First-principles data

reaction of H2SO4 with Si(OSiH3)2F–OSiH3 (model compound for SiO2) that cleaves the Si–O linkage in aqueous solution, reactants plus 3 explicit H2O, preformed etchant complex conc. 1 M, associative mechanism
functional: r2SCAN-D4/SMD//B3LYP-D4
remark: this method missed its lab check
free energy of activation ΔG_act (25 °C, max. rise from reactants or any prior minimum): 74.7 kJ/mol
base-10 logarithm of the per-bond Eyring rate in s⁻¹ at 25 °C and a pre-associated etchant concentration of 1 mol L⁻¹: -0.3